Computed values

DFT (PBEsol) run on cubic CoSi₂ (space group Fm-3m, #225), randomly placed Cl atoms on Co sites, defect-to-lattice-site ratio 5.8:100, corresponding to 17% of the cobalt positions (remark: many defects may have changed form on relaxing; not fully relaxed) finished: shortest distance from Cl to the nearest Cl = 2.69 Å, shortest distance from Cl to the nearest Co = 2.28 Å, shortest distance from Cl to the nearest Si = 2.10 Å, shortest distance from Co to the nearest Co = 3.52 Å, shortest distance from Co to the nearest Si = 2.17 Å, shortest distance from Si to the nearest Si = 2.31 Å